First-principles data

DFT (r2SCAN) run on sodalite-type Al6Ca4O13, molybdenum replacing calcium (MoCa), 1-in-8 replacement (remark: doubtful) finished: largest atomic spin magnetic moment = 0.885 μ_B
r2SCAN+rVV10 run on ZrNiInSe3 [Cmcm], Mn substituting for Ni, 1 in 6 finished: largest atomic spin magnetic moment = 4.107 μ_B